* CuSi [Immm]: r2SCAN atomic volume 13.8 Å3/atom
* L21 Ru2NbAl: HSE06 + spin-orbit coupling density-of-states mass of conduction electrons 0.39 mₑ, N_C (300 K) 6.2e+18 cm⁻³, effective mass of a hole (m*_h) 0.37 mₑ, valence band DOS mass 0.51 mₑ, N_v at 300 K 9.1e+18 cm⁻³
* KYGe2Cl8 [P-1, triclinic]: r2SCAN+rVV10 CBM effective mass 1.30 mₑ
* Ba2V2Te2O11 [P21/m, monoclinic]: r2SCAN n(Te 5p) per atom summed over filled states 1.8, centre of gravity of the occupied Te 5p states with respect to the top of the valence band -4.14 eV, n(O 2p) per atom summed over filled states 4.9, centre of gravity of the occupied O 2p states with respect to the top of the valence band -2.17 eV
* HfZr4Zn [P4/mmm, tetragonal]: r2SCAN formation enthalpy -0.06 eV per atom
* Ag2FeF8 [P-3m1]: HSE06 maximum absolute local magnetic moment on Fe (atomic-sphere integration) 3.59 μB, maximum absolute local magnetic moment on Ag (atomic-sphere integration) 0.59 μB
* PuRu3C [Pm-3m, cubic]: r2SCAN Ru–C nearest-neighbor distance 2.07 angstrom, Pu–Ru nearest-neighbor distance 2.93 angstrom
* Sr2Mg3 [Fdd2, orthorhombic]: r2SCAN maximum ρλ over the transport axes 29.7 ×10⁻¹⁶ Ω m²
* KNdP4O12 [P21, monoclinic]: r2SCAN modulus of rigidity (G) 36.6 GPa, Young's modulus (Y) 87.7 GPa, Poisson's ratio ν 0.20, theoretical density 3.34 g/cm^3, hydrostatic bulk modulus 47.7 GPa, universal anisotropy 0.38 [experimental value: density 3.38 g/cm³ (monoclinic, from lattice constants)]
* RaSrPdO2F2 [I4mm]: r2SCAN interband ε_2 at 0.5 eV 0.00, interband ε_2 at 0.75 eV 0.00, interband ε_2 at 1 eV 0.08, interband ε_2 at 1.25 eV 1.5, interband ε_2 at 1.5 eV 4.5, interband ε_2 at 2 eV 1.0
* Mg7SiN6 [Ibam, orthorhombic]: r2SCAN c-axis electron effective mass 0.26 mₑ, electron m* (∥ a) 0.30 mₑ, electron mass parallel to the b-axis 0.30 mₑ
* Mg8RuPt2 [Immm]: r2SCAN atomic volume 17.8 Å3/atom